formula, system, theory, remark, result
amorphous GeS2, "reaction Ge-S + HBr → Ge-Br + H-S of one molecule with one Ge-S bond, at one 2.21 Å bond picked as typical, with the attacked Ge bonded to 4 S, and the leaving S to 2 Ge at an angle of 98° to the bond, at the transition state", r2SCAN+rVV10, a learned potential made the glass; leaves out any barrier to the bond's final parting, imag. freq. (rest of host fixed) 175 cm-1; Ge(attacked)–S(leaving) distance 2.35 Å; separation between the Ge under attack and the incoming molecule's Br 2.90 Å; Br(molecule)–H(transferred) distance 2.03 Å; d(S_leaving–H_transferred) 1.42 Å
methyl-terminated OSG (SiCOH) with Me/Si ≈ 0.33 (Si30C10O55H30 cell), "reaction Si-CH3 + HBr → Si-Br + CH4 of one molecule with one Si-CH3 bond, saddle-point configuration for a single 1.83 Å bond chosen for a low saddle-point energy, nearest neighbours 3 O and 1 C for the attacked Si, 3 H and 1 Si for the leaving C, angles to the bond at the latter 110°, 110° and 112°", r2SCAN+rVV10, the glass is a bond-switching model, imag. freq. (rest of host fixed) 248 cm-1; Si(attacked)–C(leaving) distance 2.19 Å; separation between the Si under attack and the incoming molecule's Br 3.01 Å; Br(molecule)–H(transferred) distance 2.01 Å; d(C_leaving–H_transferred) 1.22 Å
La2Si2O7 in the amorphous state, "reaction Si-O + NH3 → Si-NH2 + H-O of one molecule with one Si-O bond, at one 1.62 Å bond picked for a low transition state, with the attacked Si bonded to 4 O, and the leaving O to 1 Si and 2 La at angles of 85° and 125° to the bond, at the transition state", r2SCAN+rVV10, a learned potential made the glass; other bonds change too; the highest of 3 saddles; a higher saddle may lie on the way, imag. freq. (rest of host fixed) 116 cm-1; Si(attacked)–O(leaving) distance 1.71 Å; separation between the Si under attack and the incoming molecule's N 2.38 Å; N(molecule)–H(transferred) distance 2.17 Å; d(O_leaving–H_transferred) 0.98 Å